First-principles data

The (110) surface plane of InN4Sc3 (P4/mmm) (film 6.8 angstroms in thickness) was studied in PBE, where its electron affinity χ equals 2.84 eV.

A 2D slab of molybdenum(IV) oxide (MoO2) was studied in PBE, where its electron affinity χ equals 5.65 eV.